Computed values

| Compound | Symmetry | Case | Functional | Remark | Result |
|---|---|---|---|---|---|
| NTi2 | P42/mnm, No. 136 | K at the Ti position, Δμ_i ≤ 0 and vacancy E_f ≥ 0 as the only bounds on the rich limits, no limits from other compounds | r²SCAN | not checked against measurements | K impurity formation energy in the Ti-rich limit, referenced to bulk K 6.81 eV; K impurity formation energy in the N-rich limit, referenced to bulk K 4.61 eV |
| NbSi2 | P6222, No. 180 | C at a vacancy trap on the Nb sublattice, C–Si coordination number 4, E_f(V_Nb) included, reference states: diamond and elemental Nb | r2SCAN+rVV10 on rescaled r2SCAN geometries | not checked against measurements | energy of solution ΔE_sol (ZPE not included) 5.80 eV |
| CTa2 | P-3m1, No. 164 | Cr at the Ta position | PBEsol on r2SCAN geometries | not checked against measurements | dissolution energy of Cr with elemental bulk Cr and Ta as reference states 1.45 eV |
| NV2 | P-31m, No. 162 | Au at the vanadium position | r²SCAN | not checked against measurements | dissolution energy of Au with elemental bulk Au and V as reference states 4.50 eV |
| RuTi | Pm-3m, No. 221 | Mn at the Ti position, Δμ_i ≤ 0 and vacancy E_f ≥ 0 as the only bounds on the rich limits, no limits from other compounds | r²SCAN | not checked against measurements; may not be converged with the cell's size | Mn impurity formation energy in the Ru-rich limit, referenced to bulk Mn -0.48 eV; Mn impurity formation energy in the Ti-rich limit, referenced to bulk Mn 1.22 eV |
| Pd2Si | P-62m, No. 189 | Mn at the Pd position, most stable of the symmetry-inequivalent sites | optB86b-vdW on r2SCAN geometries | not checked against measurements | dissolution energy of Mn with elemental bulk Mn and Pd as reference states 1.00 eV |
| NTa2 | P-31m, No. 162 | Na at the Ta position | RPBE on r2SCAN geometries | not checked against measurements | dissolution energy of Na with elemental bulk Na and Ta as reference states 2.39 eV |
| added Pd atom in a-Hf41Si11N48 | - | relaxed from the largest voids, site-averaged | RPBE on r2SCAN geometries | not checked against measurements; a learned potential made the glass | solution energy referenced to bulk Pd -0.36 eV |
| RuSi | Pm-3m, No. 221 | Br interstitial, lowest-energy site, Br referenced to gas-phase Br2 | PBEsol on rescaled r2SCAN geometries | not checked against measurements; the small cell strains the interstitial, raising its energy | energy of solution ΔE_sol (ZPE not included) 10.28 eV; energy of dissolution (r2SCAN ZPVE included) 10.32 eV |
| Ti2CN | I41/amd | Sn on C's site, an ordered alloy | RPBE on r2SCAN geometries | not checked against measurements | solution energy of Sn relative to bulk Sn and diamond 8.41 eV |
| Mo3Al | Pm-3n | Ca on Mo's site, rich limits set by the pure elements or spontaneous vacancies, ignoring other compounds | RPBE on r2SCAN geometries | not checked against measurements | Ca impurity formation energy in the Mo-rich limit, referenced to bulk Ca 3.38 eV; Ca impurity formation energy in the Al-rich limit, referenced to bulk Ca 3.07 eV |
| added Ta atom in a-TiB2 | - | relaxed from the largest voids, site-averaged | PBEsol on r2SCAN geometries | not checked against measurements; a learned potential made the glass; the glass settled further at some sites | solution energy referenced to bulk Ta -1.45 eV |
| NW | Pm-3m, No. 221 | Ga at the N position | PBEsol on r2SCAN geometries | not checked against measurements | dissolution energy of Ga with bulk Ga and N2 as reference states 3.59 eV |
| Al3Nb | I4/mmm, No. 139 | Ti at the Al position, most stable of the symmetry-inequivalent sites | r²SCAN | not checked against measurements | dissolution energy of Ti with elemental bulk Ti and Al as reference states 0.51 eV |
| RhSi | Pnma, No. 62 | Re at the Rh position | RPBE on r2SCAN geometries | not checked against measurements | dissolution energy of Re with elemental bulk Re and Rh as reference states 1.58 eV |
| ZrSiO4 with an amorphous structure | - | one N2 molecule, min.-energy site, 1 cell, d(center–nearest atom) = 2.44 Å in pristine glass, min. contact d(N···O) = 2.52 Å | r2SCAN+rVV10 | not checked against measurements; a learned potential made the glass; bonds of the glass change | ΔE_sol (free gas → dissolved state, negative if exothermic) 0.22 eV; ZPE term in the dissolution energy 0.06 eV |
| added Ge atom in a-AlN | - | net charge +4, Fermi energy at midgap, cell average over ground-state sites | HSE06 on r2SCAN geometries | not checked against measurements; a learned potential made the glass | solution energy relative to a free Ge atom 0.35 eV |
| single Zr atom inserted into an amorphous SiCN:H network with 39 at.% H | - | net charge +2, Fermi energy at midgap, cell average over ground-state sites | r²SCAN | not checked against measurements; the glass is a bond-switching model | solution energy referenced to bulk Zr 2.09 eV; solution energy relative to a free Zr atom -3.58 eV |
| SnO2 with an amorphous structure | - | one N2 molecule, min.-energy site, 1 cell, d(center–nearest atom) = 1.36 Å in pristine glass, min. contact d(N···O) = 2.38 Å | PBE0-D3(BJ) on r2SCAN+rVV10 geometries | not checked against measurements; a learned potential made the glass; bonds of the glass change; for the intact gas, which may also react with the glass | ΔE_sol (free gas → dissolved state, negative if exothermic) 1.42 eV |
| Al3Ni2 | P-3m1, No. 164 | Ti at the Al position, lowest-energy inequivalent site, rich limits bounded by the elemental phases or spontaneous vacancy formation, competing compounds not considered | PBEsol on r2SCAN geometries | not checked against measurements | Ti impurity formation energy in the Ni-rich limit, referenced to bulk Ti -0.34 eV; Ti impurity formation energy in the Al-rich limit, referenced to bulk Ti 0.69 eV |
| Ta2AlC | P63/mmc | interstitial In | optB86b-vdW on r2SCAN geometries | not checked against measurements; it pushes an atom of Al off its site | solution energy of In relative to bulk In 2.78 eV |
| N5Ta4 | I4/m, No. 87 | Li at the Ta position, Δμ_i ≤ 0 and vacancy E_f ≥ 0 as the only bounds on the rich limits, no limits from other compounds | optB86b-vdW on r2SCAN geometries | not checked against measurements | Li impurity formation energy in the Ta-rich limit, referenced to bulk Li 0.45 eV; Li impurity formation energy in the N-rich limit, referenced to bulk Li -2.10 eV |
| added Y atom in a-Ti35Al15N50 | - | relaxed from the largest voids, site-averaged | r²SCAN | not checked against measurements; a learned potential made the glass; the glass settled further at some sites | solution energy referenced to bulk Y -1.20 eV |
| CZr | Fm-3m, No. 225 | Mn at the Zr position, Δμ_i ≤ 0 and vacancy E_f ≥ 0 as the only bounds on the rich limits, no limits from other compounds | optB86b-vdW on r2SCAN geometries | not checked against measurements | Mn impurity formation energy in the Zr-rich limit, referenced to bulk Mn 3.06 eV; Mn impurity formation energy in the C-rich limit, referenced to bulk Mn 1.87 eV |